Simulation summary

amorphous SiO2 bearing 4.1 OH groups per square nanometer, C atom (in C2H2; bonded to H and C, and to Si of the surface) of reacted C2H2 (inserted into a surface Si-O bond), 0.69 nm⁻² coverage by r²SCAN on r²SCAN+rVV10 geometries (remark: one small patch, and a learned potential made the glass; the surface is metastable, as it has a lower form; other products may be lower) -> Bader charge of C (ground state) -0.67 e, Bader charge of C (with the core hole, counting its charge) -1.51 e, adsorbate's gain of Bader electrons with the core hole (which overstates the charge transfer) 0.35
saturated AlN(10-10) with one Al–NH2 bond per topmost Al and one N–H bond per topmost N, band of the C-H stretch of CH2 bonded to C and N (the 2nd highest in wavenumber of 3 such; one mode per cell) at the reacting site after the step N-H* + Hf(NEtMe)4 → N-Hf(NEtMe)3* + HNEtMe, 0.9 nm² surface cell by r²SCAN+rVV10 (remark: not checked against measurements; noisy force constants; the product may have lower forms) -> infrared intensity (per cell, field normal to the surface) 21 km/mol